* ScGeBi3Se7 [P3m1]: rev-vdW-DF2 cell volume per atom 26.9 Å3/atom
* ordered Si2.5Ge0.5N4 [Pm], uniaxial strain ε = -1.5% along [100]: GGA-PBEsol cell length a 7.563 Å, unit-cell parameter b 2.944 Å, cell length c 7.711 Å, crystal density 3.604 g/cc, mean nearest-neighbor separation 1.739 Å, shortest N nearest-neighbour distance 1.721 Å
* Cu [Fm-3m]: PBE+D3(BJ) average DOS within approximately ±0.2 eV of the Fermi level 0.288 states/eV per atom, mean magnitude of the group velocity on the Fermi surface 11.96 10⁵ m/s
* CoRhAl2 [P4/mmm]: PET-OMat-S (machine-learned potential) bulk modulus B_0 180 GPa
* ordered Hf1.5Zr1.5O [C2], -2% biaxial strain parallel to (001): GGA-PBE cell volume per atom 17.4 Å3/atom
* PdNi5 [P-6m2]: SevenNet-l3i5 (machine-learned potential) lowest q = 0 optical phonon frequency ν_opt (minus sign if imaginary) 59.99 cm^-1
* AuCuSn2 [R3], +1% biaxial strain parallel to (0001): PET-OMAD-S (machine-learned potential) cell volume per atom 20.7 Å3/atom
* InBr, nanosheet: DFT-LDA EA 2.95 eV